First-principles data

Task: estimate the PBEsol ΔSCF on r2SCAN+rVV10 geometries result for an Al atom (bonded to 2 C and Cl, and to As of the surface) of intact adsorbed AlMe2Cl on bare GaAs(110) surface (surface coverage 0.74 nm⁻²) (remark: not checked against measurements).
Answer: Al 2p3/2 photoelectron binding-energy shift ΔEb, taking Al bonded to 2 C and Cl in gaseous AlCl(CH3)2 as zero -2.35 eV

Task: estimate the HSE06 ΔSCF on r2SCAN+rVV10 geometries result for a surface Al atom (bonded to F and 4 O, and to C of the adsorbate; 1.7 Å below the adsorbate-free surface's top heavy atom) beside intact adsorbed Pt(MeCp)Me3 on F-terminated amorphous Al2O3 (7.2 F nm⁻²) (surface coverage 0.90 nm⁻²) (remark: its lab check passed, but had no case like this; one small patch, and a learned potential made the glass; the surface is metastable, as it has a lower form).
Answer: Al 2p3/2 binding energy shift relative to the substrate peak 0.21 eV

Task: estimate the HSE06 ΔSCF on r2SCAN+rVV10 geometries result for an Al atom (in CH3Al; bonded to C, and to 3 O of the surface) of reacted AlMe3 (split into CH3Al (on O), CH3 (on O) and CH3CuO (with CuO from the slab, with no bond to the surface)) on bare Cu2O(111) (coverage 0.81 per nm²) (remark: not checked against measurements; another termination may be more stable; the surface is metastable, as it has a lower form; includes a rearrangement of the slab; other products may be lower).
Answer: ΔBE(Al 2p3/2) vs. Al bonded to 3 C in AlMe3(g) -0.87 eV

Q: What does r2SCAN ΔSCF on r2SCAN+rVV10 geometries give for a surface Al atom (bonded to H and 3 N; 0.1 Å above the adsorbate-free surface's top heavy atom) beside reacted GeH4 (split into GeH3 (on N) and H (on Al)) on bare AlN(10-10) (coverage 1.08 per nm²) (remark: its lab check passed, but had no case like this; other products may be lower)?
A: The Al 2p3/2 binding energy shift relative to the substrate peak is 0.41 eV, the initial-state contribution to the Al 2p3/2 core-level shift relative to the substrate peak is 0.23 eV and the final-state relaxation term in BE(Al 2p3/2) − BE(substrate Al 2p3/2) is 0.18 eV.

Task: estimate the PBEsol ΔSCF on r2SCAN+rVV10 geometries result for an Al atom (bonded to 4 Co of the surface) of the adsorbed product of the step AlMe* → Al* + Me* (earlier: AlMe3 monomer dissociates at its bond to Me, then the fragment gives Me to the face) on bare Co(0001) slab (surface coverage 1.19 nm⁻²) (remark: not checked against measurements; the product may have lower forms).
Answer: core-level Al 2p3/2 binding-energy shift (relative to Al bonded to 3 C in gaseous AlMe3, after adding the adsorbate-free surface's work function) -1.85 eV